Relaxed structures from a DFT study of S on Zn's site at the S core of the 30° Shockley partial in ZnS (F-43m)

They can include metastable forms and reference structures, such as a clean host or a free molecule. Learned potentials proposed many of the starting structures, and made any amorphous part.

The defect in the dipole's cell (S289Zn287, charge -1, net moment 1 μB), relaxed in r2SCAN:
576
Lattice="20.4859 -18.6917 0.9476 19.2474 18.6917 -1.1336 0 0 15.2456" pbc="T T T"
S 10.476 8.98 -0.538
S 23.722 8.966 -0.454
Zn 25.909 9.776 -0.546
S 12.7 12.067 -0.457
S 25.903 12.08 -0.514
S 14.952 5.833 -0.372
S 21.567 5.845 -0.359
Zn 23.742 6.65 -0.428
S 17.119 8.945 -0.393
Zn 12.68 9.705 -0.446
Zn 19.316 9.726 -0.397
S 19.323 12.059 -0.387
Zn 14.917 12.813 -0.393
Zn 21.528 12.858 -0.423
S 21.556 15.182 -0.366
Zn 21.628 3.519 -0.264
Zn 17.137 6.605 -0.346
Zn 17.183 15.946 -0.321
S 12.948 2.675 -0.198
S 19.463 2.727 -0.23
Zn 15.085 3.487 -0.226
S 24.025 -0.393 -0.061
Zn 19.61 0.398 -0.068
Zn 26.152 0.447 -0.097
S 17.451 -0.389 -0.045
Zn 13.021 0.327 0.034
S 22.005 -3.492 0.101
Zn 17.556 -2.715 0.102
Zn 24.196 -2.733 0.123
S 15.39 -3.508 0.171
S 28.747 -3.436 0.224
S 13.27 -6.654 0.341
Zn 28.734 -5.83 0.314
Zn 11.038 -2.71 0.371
Zn 8.861 -5.823 0.524
Zn 30.987 -2.776 0.534
S 8.845 -3.533 0.598
S 35.443 -3.531 0.615
Zn 4.523 -2.689 0.708
S 37.765 -0.405 0.73
S 4.586 -0.372 0.801
S 31.173 -0.394 0.792
Zn 35.602 0.387 0.781
Zn 2.437 0.43 0.876
Zn 9.236 0.39 0.966
S 35.736 2.715 0.962
Zn 4.886 3.499 0.952
Zn 31.467 3.607 1.096
S 31.448 5.899 1.163
Zn 7.139 6.614 1.213
Zn 29.251 0.633 1.311
S 9.502 2.661 1.331
S 29.253 2.877 1.34
Zn 27.027 6.699 1.343
S 27.018 8.998 1.35
S 11.591 5.774 1.436
Zn 24.82 12.883 1.403
S 24.861 5.866 1.476
Zn 13.772 6.556 1.514
Zn 20.45 6.625 1.547
S 13.791 8.924 1.464
S 20.426 8.954 1.509
Zn 15.991 9.694 1.509
Zn 22.618 9.753 1.459
S 16.014 12.043 1.513
S 22.618 12.073 1.476
Zn 18.224 12.827 1.521
Zn 20.48 15.974 1.546
Zn 11.653 3.358 1.619
Zn 24.893 3.554 1.56
S 18.268 5.84 1.569
S 18.263 15.164 1.578
S 16.197 2.719 1.7
S 22.747 2.728 1.653
Zn 18.359 3.505 1.681
S 27.325 -0.377 1.837
Zn 22.896 0.404 1.829
S 14.194 -0.41 1.938
S 20.737 -0.388 1.852
Zn 16.332 0.383 1.858
S 23.08 -15.934 1.991
Zn 18.701 -15.167 2.032
S 18.687 -3.495 2.015
S 25.354 -3.477 2.047
Zn 20.867 -2.721 1.996
S 18.76 -12.835 2.103
S 25.381 -12.824 2.09
Zn 20.976 -12.048 2.07
S 20.985 -9.707 2.104
Zn 16.587 -8.927 2.147
Zn 23.197 -8.94 2.112
S 16.556 -6.609 2.138
S 23.183 -6.59 2.09
Zn 18.743 -5.823 2.085
Zn 25.388 -5.837 2.13
Zn 14.265 -2.723 2.08
Zn 27.563 -2.749 2.094
Zn 14.414 -12.035 2.189
S 14.395 -9.73 2.229
S 27.613 -9.692 2.206
S 29.847 -6.588 2.241
Zn 12.161 -5.856 2.248
S 12.128 -3.574 2.242
Zn 29.831 -8.972 2.294
Zn 9.975 -8.923 2.369
S 9.958 -6.626 2.413
Zn 32.072 -5.877 2.39
S 32.109 -3.51 2.444
Zn 34.351 -2.768 2.523
Zn 7.803 -2.676 2.52
S 5.587 -3.499 2.6
Zn 38.878 0.402 2.642
S 7.843 -0.377 2.676
S 34.476 -0.418 2.676
Zn 5.717 0.44 2.693
Zn 32.348 0.43 2.719
S 1.31 -0.383 2.769
S 5.942 2.771 2.926
Zn 34.69 3.528 2.874
S 32.475 2.739 2.986
Zn 8.226 3.465 3.036
Zn 30.354 6.685 3.083
S 8.218 5.838 3.159
S 28.147 5.93 3.237
Zn 28.119 3.647 3.258
Zn 10.448 6.536 3.305
S 10.455 8.926 3.264
Zn 25.91 9.776 3.266
S 25.902 12.081 3.298
S 14.928 5.82 3.438
Zn 23.743 6.65 3.386
S 17.109 8.935 3.419
S 23.722 8.966 3.36
Zn 12.663 9.677 3.357
Zn 19.307 9.721 3.414
S 12.69 12.043 3.352
S 19.319 12.055 3.424
Zn 14.907 12.801 3.417
Zn 21.524 12.857 3.387
S 21.554 15.183 3.443
S 26.012 2.752 3.471
S 21.568 5.845 3.457
Zn 17.119 6.593 3.464
Zn 17.177 15.941 3.487
S 12.844 2.675 3.55
S 19.472 2.725 3.602
Zn 15.007 3.473 3.571
Zn 21.635 3.52 3.557
S 10.949 -0.527 3.679
Zn 26.153 0.447 3.715
S 17.46 -0.392 3.78
S 24.026 -0.392 3.751
Zn 13.007 0.338 3.84
Zn 19.618 0.395 3.751
S 19.768 -15.955 3.929
Zn 21.995 -15.16 3.883
S 22.005 -3.49 3.913
Zn 17.56 -2.718 3.918
Zn 24.196 -2.733 3.935
S 22.057 -12.818 3.975
Zn 24.287 -12.056 3.976
Zn 17.683 -12.043 4.013
S 17.681 -9.717 4.048
S 24.297 -9.698 4.025
Zn 19.882 -8.932 4.008
S 19.86 -6.599 3.993
Zn 15.442 -5.824 4.048
Zn 22.057 -5.831 3.988
S 15.395 -3.511 3.99
S 28.746 -3.434 4.038
S 15.478 -12.846 4.084
Zn 13.292 -8.947 4.142
Zn 26.51 -8.935 4.09
S 13.268 -6.648 4.145
S 26.517 -6.568 4.054
Zn 28.733 -5.826 4.128
Zn 11.039 -2.714 4.185
S 11.085 -9.709 4.259
Zn 8.861 -5.825 4.334
Zn 30.987 -2.776 4.347
S 8.844 -3.534 4.408
S 35.438 -3.541 4.425
Zn 4.521 -2.689 4.512
S 37.76 -0.409 4.536
S 4.58 -0.36 4.597
S 31.174 -0.395 4.605
Zn 35.598 0.386 4.592
Zn 9.113 0.342 4.677
Zn 2.42 0.421 4.678
S 35.731 2.714 4.77
Zn 4.832 3.526 4.815
Zn 31.467 3.607 4.908
S 9.328 2.693 4.996
S 31.448 5.899 4.974
Zn 7.115 6.608 5.04
Zn 29.252 0.632 5.123
S 29.253 2.876 5.151
Zn 27.027 6.696 5.155
S 27.018 8.994 5.161
Zn 24.814 12.879 5.213
S 11.558 5.764 5.252
S 24.861 5.863 5.288
Zn 13.759 6.541 5.326
S 13.774 8.908 5.274
S 20.417 8.946 5.32
Zn 15.978 9.682 5.319
Zn 22.609 9.747 5.269
S 16.004 12.032 5.323
S 22.611 12.068 5.287
Zn 18.214 12.819 5.332
Zn 11.566 3.369 5.357
Zn 24.894 3.552 5.374
S 18.25 5.831 5.379
Zn 20.435 6.617 5.358
S 18.255 15.158 5.387
Zn 20.471 15.966 5.354
S 16.144 2.715 5.499
S 22.749 2.725 5.47
Zn 18.318 3.496 5.489
S 27.326 -0.378 5.649
Zn 22.898 0.402 5.644
S 14.175 -0.406 5.748
S 20.739 -0.391 5.671
Zn 16.317 0.38 5.67
S 23.071 -15.934 5.788
Zn 18.693 -15.164 5.833
S 18.688 -3.497 5.831
Zn 20.869 -2.723 5.81
S 18.756 -12.834 5.912
S 25.365 -12.815 5.896
Zn 20.969 -12.042 5.878
S 20.98 -9.704 5.915
Zn 23.19 -8.936 5.922
S 23.18 -6.588 5.902
Zn 18.743 -5.824 5.898
Zn 25.384 -5.833 5.947
S 25.353 -3.475 5.861
Zn 14.26 -2.72 5.892
Zn 27.563 -2.749 5.907
Zn 14.413 -12.037 5.999
S 14.395 -9.732 6.036
S 27.613 -9.715 6.004
Zn 16.587 -8.927 5.96
S 16.556 -6.609 5.952
S 29.845 -6.606 6.05
Zn 29.834 -8.989 6.101
Zn 12.163 -5.861 6.057
S 12.126 -3.579 6.053
Zn 9.976 -8.931 6.178
S 9.96 -6.635 6.218
Zn 32.07 -5.888 6.2
S 32.107 -3.519 6.255
Zn 34.349 -2.773 6.334
Zn 7.793 -2.687 6.329
S 5.577 -3.501 6.407
Zn 38.867 0.398 6.449
S 7.819 -0.381 6.471
S 34.476 -0.423 6.488
Zn 5.688 0.42 6.513
Zn 32.35 0.429 6.532
S 1.299 -0.389 6.572
S 5.889 2.76 6.743
Zn 34.69 3.528 6.686
S 32.475 2.737 6.797
Zn 8.154 3.466 6.821
Zn 30.353 6.683 6.896
S 8.198 5.833 6.965
S 28.147 5.928 7.049
Zn 28.122 3.644 7.071
Zn 10.433 6.534 7.135
S 10.448 8.917 7.079
Zn 25.904 9.767 7.076
S 25.895 12.071 7.106
Zn 23.736 6.643 7.195
S 17.095 8.923 7.229
S 23.716 8.959 7.169
Zn 12.66 9.669 7.173
Zn 19.295 9.711 7.225
S 12.686 12.035 7.164
S 19.308 12.045 7.235
Zn 14.904 12.795 7.229
Zn 21.513 12.847 7.198
S 12.745 2.676 7.332
S 26.014 2.75 7.284
S 14.903 5.805 7.25
S 21.56 5.838 7.265
Zn 17.098 6.579 7.275
S 21.538 15.174 7.253
Zn 17.176 15.937 7.3
S 19.451 2.72 7.406
Zn 14.934 3.453 7.368
Zn 21.617 3.513 7.365
S 10.93 -0.547 7.489
Zn 26.155 0.446 7.528
S 17.445 -0.392 7.593
S 24.028 -0.394 7.564
Zn 12.979 0.336 7.649
Zn 19.606 0.392 7.562
S 19.751 -15.959 7.731
Zn 21.967 -15.155 7.681
S 22.006 -3.493 7.726
Zn 17.556 -2.717 7.73
Zn 24.196 -2.733 7.749
S 22.049 -12.817 7.781
Zn 17.681 -12.044 7.826
Zn 24.273 -12.045 7.796
S 24.294 -9.695 7.833
Zn 19.88 -8.933 7.823
S 19.859 -6.601 7.806
Zn 22.055 -5.833 7.802
S 15.388 -3.505 7.803
S 28.746 -3.442 7.848
S 15.477 -12.846 7.895
S 17.68 -9.719 7.86
Zn 26.513 -8.949 7.9
S 26.518 -6.582 7.862
Zn 15.439 -5.82 7.861
Zn 28.733 -5.835 7.938
Zn 13.293 -8.957 7.951
S 13.271 -6.659 7.95
Zn 11.032 -2.73 8.001
S 11.083 -9.712 8.072
Zn 8.859 -5.85 8.139
S 8.84 -3.561 8.204
S 35.436 -3.546 8.237
Zn 30.986 -2.78 8.158
Zn 4.504 -2.706 8.323
S 4.548 -0.378 8.402
S 31.175 -0.399 8.416
S 37.762 -0.412 8.351
Zn 35.6 0.384 8.404
Zn 9.087 0.33 8.456
Zn 2.394 0.413 8.489
S 35.73 2.713 8.581
Zn 4.745 3.534 8.616
S 9.265 2.688 8.714
Zn 31.469 3.606 8.721
S 31.448 5.897 8.787
Zn 29.254 0.63 8.936
Zn 7.106 6.604 8.873
S 29.255 2.874 8.964
Zn 27.024 6.693 8.965
S 27.014 8.991 8.971
Zn 24.802 12.857 9.023
S 11.544 5.751 9.069
S 24.858 5.861 9.097
Zn 13.749 6.534 9.148
S 13.768 8.901 9.089
S 20.412 8.939 9.128
Zn 15.973 9.677 9.133
Zn 22.604 9.737 9.079
S 16.002 12.028 9.136
S 22.601 12.057 9.096
Zn 18.212 12.817 9.145
Zn 11.522 3.357 9.211
Zn 24.891 3.549 9.183
S 18.245 5.825 9.184
Zn 20.43 6.61 9.166
S 18.253 15.155 9.2
Zn 20.47 15.964 9.172
S 16.108 2.716 9.294
S 22.746 2.723 9.274
Zn 18.29 3.489 9.291
S 20.737 -0.394 9.477
S 27.327 -0.38 9.461
Zn 16.29 0.381 9.479
Zn 22.895 0.4 9.453
S 23.013 -15.941 9.586
Zn 18.692 -15.167 9.647
S 18.687 -3.499 9.64
Zn 20.867 -2.725 9.621
S 14.141 -0.389 9.568
S 18.756 -12.836 9.724
S 25.353 -12.814 9.705
Zn 20.97 -12.046 9.696
S 20.981 -9.707 9.727
Zn 23.191 -8.939 9.74
S 23.181 -6.591 9.713
Zn 18.742 -5.826 9.711
S 25.354 -3.479 9.671
Zn 27.563 -2.752 9.717
Zn 14.249 -2.706 9.704
Zn 14.414 -12.038 9.813
S 27.611 -9.722 9.816
Zn 16.586 -8.929 9.772
S 16.555 -6.611 9.762
Zn 25.386 -5.838 9.757
S 12.132 -3.611 9.85
S 14.393 -9.732 9.85
Zn 29.832 -8.992 9.922
S 29.844 -6.61 9.861
Zn 12.164 -5.889 9.863
Zn 9.972 -8.933 9.992
S 9.953 -6.638 10.035
Zn 32.069 -5.889 10.012
S 32.107 -3.52 10.066
Zn 7.774 -2.76 10.121
Zn 34.349 -2.774 10.145
S 5.552 -3.526 10.217
S 7.763 -0.456 10.204
S 34.477 -0.423 10.301
Zn 5.649 0.399 10.328
Zn 32.351 0.429 10.343
Zn 38.872 0.396 10.266
S 1.303 -0.392 10.396
S 5.751 2.737 10.531
Zn 7.927 3.477 10.484
Zn 34.694 3.526 10.5
S 32.478 2.737 10.61
Zn 30.352 6.682 10.708
S 8.187 5.8 10.786
Zn 28.12 3.644 10.881
S 28.145 5.928 10.86
S 10.443 8.911 10.894
Zn 25.903 9.766 10.888
S 25.892 12.068 10.919
Zn 10.432 6.517 10.962
Zn 23.736 6.643 11.006
S 17.106 8.928 11.038
S 23.715 8.958 10.979
Zn 12.654 9.671 10.987
Zn 19.303 9.714 11.035
S 12.686 12.039 10.975
S 19.314 12.048 11.046
Zn 14.904 12.798 11.041
Zn 21.518 12.849 11.012
S 26.012 2.75 11.093
S 14.922 5.81 11.057
S 21.561 5.839 11.073
Zn 17.113 6.583 11.083
S 21.544 15.174 11.068
Zn 17.178 15.94 11.114
S 12.728 2.714 11.212
S 19.453 2.72 11.198
Zn 14.927 3.451 11.186
Zn 21.619 3.514 11.168
S 10.926 -0.629 11.289
Zn 26.153 0.445 11.338
S 17.445 -0.392 11.39
S 24.027 -0.395 11.374
Zn 19.605 0.392 11.366
S 19.747 -15.961 11.546
Zn 21.965 -15.158 11.514
S 22.006 -3.494 11.537
Zn 17.553 -2.717 11.537
Zn 12.927 0.364 11.482
S 22.053 -12.819 11.595
Zn 24.283 -12.055 11.632
Zn 17.684 -12.046 11.64
S 24.296 -9.699 11.645
Zn 19.883 -8.936 11.637
S 19.86 -6.603 11.618
Zn 22.057 -5.834 11.615
S 15.387 -3.509 11.605
Zn 24.197 -2.735 11.559
S 15.478 -12.847 11.708
S 17.681 -9.72 11.672
Zn 26.515 -8.95 11.721
S 26.519 -6.58 11.67
Zn 15.437 -5.823 11.669
Zn 28.733 -5.832 11.75
S 28.746 -3.439 11.658
Zn 13.292 -8.955 11.766
S 13.267 -6.658 11.77
Zn 11.047 -2.798 11.803
S 11.082 -9.712 11.884
S 9.398 2.365 11.858
Zn 8.85 -5.842 11.959
S 8.824 -3.553 12.031
S 35.437 -3.543 12.048
Zn 30.986 -2.778 11.969
Zn 4.512 -2.705 12.145
S 4.571 -0.386 12.241
S 31.174 -0.397 12.227
S 37.765 -0.41 12.167
Zn 8.965 0.064 12.2
Zn 35.602 0.385 12.217
Zn 2.421 0.417 12.311
S 35.736 2.714 12.396
Zn 4.783 3.502 12.55
Zn 31.468 3.606 12.532
S 31.448 5.898 12.598
Zn 29.252 0.631 12.746
S 29.254 2.876 12.775
Zn 7.141 6.566 12.754
Zn 27.025 6.695 12.777
S 27.015 8.993 12.784
Zn 24.815 12.877 12.837
S 11.618 5.87 12.893
S 24.859 5.863 12.908
S 20.421 8.949 12.94
S 13.801 8.952 12.9
Zn 16.004 9.706 12.942
Zn 22.613 9.747 12.891
S 16.017 12.051 12.946
S 22.613 12.067 12.909
Zn 24.89 3.551 12.992
S 18.259 5.835 12.996
Zn 13.814 6.599 12.953
Zn 20.442 6.619 12.978
Zn 18.226 12.83 12.956
S 18.263 15.166 13.012
Zn 20.481 15.972 12.985
S 16.155 2.72 13.09
S 22.744 2.726 13.082
Zn 18.326 3.499 13.093
Zn 11.744 3.517 13.232
S 14.168 -0.404 13.347
S 20.735 -0.391 13.285
S 27.326 -0.379 13.272
Zn 16.308 0.386 13.281
Zn 22.895 0.402 13.262
S 23.018 -15.943 13.408
S 18.686 -3.497 13.448
Zn 20.866 -2.723 13.43
Zn 18.701 -15.168 13.468
S 18.76 -12.837 13.538
S 25.37 -12.823 13.523
Zn 20.977 -12.051 13.513
S 20.985 -9.71 13.54
S 23.183 -6.592 13.525
Zn 18.742 -5.825 13.521
S 25.355 -3.479 13.482
Zn 27.563 -2.751 13.528
Zn 14.254 -2.716 13.506
Zn 14.414 -12.037 13.624
S 27.614 -9.724 13.62
Zn 16.586 -8.928 13.583
Zn 23.197 -8.942 13.553
S 16.554 -6.61 13.572
Zn 25.389 -5.839 13.568
S 14.394 -9.731 13.663
Zn 29.827 -8.987 13.738
S 29.846 -6.6 13.67
Zn 12.163 -5.878 13.687
S 12.131 -3.6 13.686
S 9.474 3.161 13.734
Zn 9.973 -8.929 13.804
S 9.955 -6.633 13.848
Zn 32.07 -5.883 13.824
S 32.108 -3.514 13.877
S 5.577 -3.507 14.035
Zn 34.35 -2.77 13.957
Zn 7.786 -2.667 13.968
S 7.833 -0.376 14.13
S 34.477 -0.42 14.111
Zn 38.882 0.4 14.079
Zn 5.7 0.49 14.144
S 1.313 -0.387 14.214
Zn 32.35 0.43 14.154
S 5.932 2.752 14.332
Zn 34.694 3.528 14.312
S 32.478 2.739 14.421
Zn 30.352 6.685 14.519
S 8.247 5.888 14.626
Zn 28.119 3.646 14.692
S 28.146 5.93 14.671
Zn 10.413 6.591 14.773
S 26.011 2.752 14.904
S 10.964 -0.531 15.089
Zn 21.993 -15.169 15.342
S 19.762 -15.958 15.367
S 22.061 -12.824 15.411
Zn 24.297 -12.061 15.433
Zn 19.884 -8.935 15.446
S 19.861 -6.601 15.427
Zn 22.057 -5.833 15.423
S 15.479 -12.846 15.519
Zn 17.685 -12.045 15.451
S 17.682 -9.719 15.483
S 24.303 -9.701 15.459
Zn 26.526 -8.955 15.521
S 26.521 -6.58 15.483
Zn 15.44 -5.821 15.48
Zn 13.292 -8.952 15.579
S 11.083 -9.709 15.696
